DFT results

Task: estimate the DFT-PBEsol result for Mo migration along the Σ5 (310)[001] symmetric tilt grain boundary in fcc Rh (remark: the same calculation in r2SCAN missed its lab check).
Answer: activation energy for migration of the Mo interstitial or interstitialcy along [001] 0.43 eV and activation energy for migration of the Mo interstitial or interstitialcy along [1-30] 0.58 eV